First-principles data

La8As4Sb3P in I4/mmm, +4.5% uniaxial strain along [001], other dimensions held
functional: SOGGA
strain-induced change in total energy: 25.69 meV atom⁻¹
uniaxial stress σ (positive in tension): 5.646 GPa

Co-Pt-Ni-Al compound Co₂Pt₂NiAl₅ in Amm2, no. 38, under uniaxial strain of +2.4% in the [010] direction
functional: HSE06
computed energy gap: 0.00 eV

Ba2Bi2O7 in C2/m
functional: evGW0@r2SCAN
computed minimum direct energy gap: 3.467 eV

Ca₂IrNi₃P₄ (calcium iridium nickel phosphide) in P4̄m2, no. 115
functional: PET-OMat-S (machine-learned potential)
remark: without LO-TO splitting
top zone-centre optical mode: 356 cm^-1